Simulation summary

| crystal | space group | system | theory | remark | effective mass of electrons [m_e] |
|---|---|---|---|---|---|
| Mg6NiO8 | Fm-3m | - | AK13 | - | 1.51 |
| BaBi2SSr3 | I4mm | - | PBEsol | - | 0.07 |
| Li2Na2NpO5 | Cm | - | PBEsol | doubtful | 4.40 |
| InGaS2 | C2/c | - | PBEsol | doubtful: the gap is so narrow that the bands may be inverted | 0.31 |
| Li6P2Te3Se5 | P1 | - | PBEsol | - | 0.64 |
| Bi2CsF7 | Cmmm | - | r²SCAN+SOC | doubtful | 0.87 |
| Ga2TeS | P2/m | - | rev-vdW-DF2 | doubtful: the gap is so narrow that the bands may be inverted | 0.13 |
| As2Se4Sr | P1 | - | r²SCAN | - | 0.34 |
| S4SnTe | Pmn21 | 2D form, 2L | LDA | - | 0.45 |
| LiNa5O6 | R32 | - | PBEsol | - | 0.62 |
| At2Pb | R-3m | - | LDA | - | 0.19 |
| CaMgP2Se5Te | P1 | - | rev-vdW-DF2 | doubtful | 0.72 |
| LuHOSe | P21/m | - | PBEsol | - | 1.01 |
| Pb4Cd2TeSSe4 | C2 | - | r²SCAN | - | 0.18 |
| HgTe5Zn4 | I-4m2 | - | PBEsol | - | 0.06 |
| AsO6PbV | P312 | - | PBEsol | doubtful | 0.69 |
| Ge2S7SeSiSn | P1 | - | PBEsol | - | 0.65 |
| AlGaSSe | P3m1 | 2D form, thickness 1 layer | r²SCAN+D3(BJ) | - | 0.53 |
| Br4ClInK4 | I4/m | - | r²SCAN+D3(BJ) | - | 0.73 |
| GeSe4Sn | P-42c | - | PBEsol | - | 0.11 |
| As2STe2 | R-3m | 2D form, 3L | MS-PBEl | - | 0.08 |
| BiGa2Hf3Ni4SbZr | C2 | - | PBEsol | doubtful | 0.54 |
| CoCuS2 | R-3m | - | TM | - | 0.48 |
| Ag3Bi3S8Zr | R-3m | - | mBEEF | - | 0.28 |
| I2La2O8SbY3 | I4mm | - | PBEsol | - | 0.61 |
| Sn2PtSe4S2 | C2/m | - | HSE06+D3 | - | 0.36 |
| BaSSeZn | P2/m | - | MGGAC | - | 0.41 |
| Mn3PtS8 | R-3m | - | r²SCAN+rVV10 | - | 0.52 |
| Ca2FN | Fd-3m | - | r²SCAN | - | 0.48 |
| AlAs2B2P | Imm2 | - | r²SCAN | - | 0.36 |
| Cl2Ti | R3m | - | rVV10 | - | 1.29 |
| Bi5S2SbTe7 | Cm | 2D form, thickness 1 layer | HISS | - | 0.17 |